Compound & System & Theory & Remark & Result \\
\hline
amorphous InGaZnO4 of low density (5.24 g/cm³) & O atom (of a hydroxyl; neighbours Zn at 2.00 Å (which has 4 O), Zn at 2.06 Å (4 O), Zn at 2.11 Å (4 O); H at 0.987 Å; 0.99 Å from the defect) at interstitial H (charge +1; as a hydroxyl; nearest metals Zn at 2.4 Å, Zn at 2.4 Å, Zn at 2.7 Å, In at 2.8 Å and Ga at 2.9 Å), 1 eV broadening, energy scale calibrated to ZnO's measured peak & r2SCAN with half a core hole & such values missed their lab check; a learned potential made the glass; includes a lasting rearrangement of the glass & oxygen K-edge XAS onset (0.25 Mb cross-section threshold) 533.89 eV; centroid energy of the O K-edge absorption spectrum between 528 and 548 eV 540.23 eV; O K-edge XAS peak position (only peak) 540.7 eV \\
indium gallium oxide (amorphous, 1 In per 1 Ga) & O atom (neighbours Ga at 1.89 Å (which has 5 O), In at 2.16 Å (6 O), In at 2.20 Å (6 O), In at 2.37 Å (5 O)), pristine, quenched model 8, 1 eV broadening, energies calibrated against the measured ZnO peak & LAK with a full core hole on r2SCAN geometries & such values missed their lab check; a learned potential made the glass & oxygen K-edge XAS onset (0.25 Mb cross-section threshold) 532.21 eV; centroid energy of the O K-edge absorption spectrum between 528 and 548 eV 538.36 eV; O K-edge XAS peak position (1st of 2 peaks) 533.8 eV; energy of the 2nd of 2 maxima in the oxygen K-edge X-ray absorption spectrum 539.9 eV \\
amorphous oxide with a metal composition of In:Ga:Zn = 2:1:3 & O atom (neighbours Zn at 2.04 Å (which has 4 O), Ga at 2.06 Å (5 O), In at 2.08 Å (6 O), Zn at 2.13 Å (5 O)), pristine, quenched model 6, 1 eV broadening, energies calibrated against the measured ZnO peak & r2SCAN with a full core hole & such values missed their lab check; a learned potential made the glass & oxygen K-edge XAS onset (0.25 Mb cross-section threshold) 531.71 eV; centroid energy of the O K-edge absorption spectrum between 528 and 548 eV 538.25 eV; O K-edge XAS peak position (1st of 2 peaks) 536.0 eV; energy of the 2nd of 2 maxima in the oxygen K-edge X-ray absorption spectrum 539.5 eV \\